* Si8C7N in P-4m2, No. 115, far pair: PBEsol shortest N–N distance 4.328 Å
* Mg8O7N in I4/mmm, far pair: PBEsol shortest N–N distance 4.243 Å
* K4Ta2Sb2O11N in Amm2, No. 38, close pair: PBEsol shortest N–N distance 2.705 Å